First-principles data

Compound & Case & Functional & IAO charge on Si [e] & F ligand charge (IAO) [e] & Mean IAO charge of the hydroxo ligands [e] & IAO partial charge of the most positively charged hydrogen atom [e] \\
\hline
SiF(OH)₄⁻ (aq) & TBP geometry, singlet & ωB97M-V/SMD//B3LYP-D4 with no outer waters & 1.91 & -0.68 & -0.56 & 0.398 \\